Calculated properties

compound, symmetry, functional, ΔH_mix from the P63/mmc end members Ag and Cu [meV atom⁻¹]
CuAg, Pmma, EAM (force field), 115.3